Simulation summary

Within HSE06, Ca2V3O8 (C2/m) is found to have a maximum absolute site-projected moment within V spheres of 0.80 μB.
K3Na3MnCl8 (No. 166) was studied in HSE06, where its maximum absolute site-projected moment within Mn spheres equals 4.54 μB.